DFT results

W3S7O2 (Cmmm); vdW-DF2 (remark: doubtful: it includes the strain energy of another functional's geometry); energy of mixing from WO3 and WS3 in the P6/mmm structure: 187.7 meV/atom